Calculated properties

BaSrZnP₂ (Cmc2₁) was studied in DFT-LDA (remark: doubtful: it includes the strain energy of another functional's geometry), where its formation energy equals -1.01 eV/atom.